DFT results

Cu3Au-type Ni3Mn by PBE => average DOS within approximately ±0.2 eV of the Fermi level 1.092 states/eV per atom, mean Fermi velocity ⟨v_F⟩ 2.461 10⁵ m/s, spin polarisation near the Fermi level 12.58 %, largest single-site spin moment (m_max) 3.040 μB; vs measured: ordered moment = 3.18 μB (Cu3Au type, ordered, for Mn, 298 K, neutron diffraction)
ZrSnTe4, 2D sheet by PBEsol => average DOS within approximately ±0.2 eV of the Fermi level 0.325 states/eV per atom
CsSn4As3 (space group P4/mmm) by LDA => average DOS within approximately ±0.2 eV of the Fermi level 0.308 states/eV per atom
Cr3Si-type Mo3Al, -1.2% (001) biaxial strain by PBEsol => average DOS within approximately ±0.2 eV of the Fermi level 0.408 states/eV per atom, strain energy 7.380 meV per atom, average in-plane stress (tensile positive) -6.556 GPa
TaWS4 (space group No. 187) by optB88-vdW => average DOS within approximately ±0.2 eV of the Fermi level 0.402 states/eV per atom
Heusler LiIrGa2, -3% (001) biaxial strain by BLYP => average DOS within approximately ±0.2 eV of the Fermi level 0.434 states/eV per atom, mean Fermi velocity ⟨v_F⟩ 7.069 10⁵ m/s, average in-plane stress (tensile positive) -1.010 GPa
CrPt2CoO4 (space group No. 12), +0.75% (001) biaxial strain by PBEsol (remark: doubtful) => average DOS within approximately ±0.2 eV of the Fermi level 0.203 states/eV per atom, spin polarisation near the Fermi level -3.43 %, strain energy 1.547 meV per atom
Ti2VS4Se2 (space group No. 156), -1% (0001) biaxial strain by PBE+D3(BJ) => average DOS within approximately ±0.2 eV of the Fermi level 0.356 states/eV per atom, spin polarisation near the Fermi level 11.13 %, largest single-site spin moment (m_max) 0.818 μB, strain energy 1.520 meV per atom, average in-plane stress (tensile positive) -1.196 GPa